DFT results

| Compound | Space group | Case | Method | VBM depth below vacuum [eV] |
|---|---|---|---|---|
| (001) monoclinic K2Ca(SO4)2·H2O surface | P21/m, monoclinic | terminated by O over O and S, from the bulk band edges | HSE06 | 8.01 |
| (110) stannite Cu2HgSiTe4 surface | - | terminated by HgSiTe2 over Te, from the bulk band edges | r2SCAN+rVV10 | 4.97 |
| (100) cubic ordered AlSb0.25As0.75 surface | P-43m, cubic | terminated by a half-occupied layer of Al over SbAs, from the bulk band edges | r2SCAN+rVV10 | 5.31 |
| (100) cubic Rb2KBiF6 surface | Fm-3m, cubic | terminated by F over 2 Rb, from the bulk band edges | r²SCAN | 5.95 |
| (10-1) monoclinic La2ScCrS6 surface | P21/c, monoclinic | terminated by S over S and S, from the bulk band edges | HSE06 | 6.13 |
| (102) triclinic ZnTaO3 surface | P-1, triclinic | terminated by O over O and Zn, from the bulk band edges | HSE06 | 6.14 |
| (110) tetragonal Sr2ZrTiO6 surface | I4/m, tetragonal | terminated by Sr2O2 over O, from the bulk band edges | HSE06 | 4.92 |
| BaSr(O2)2 | C2/m | (001) surface, ending in SrO2 over O, from the bulk band edges | HSE06 | 4.40 |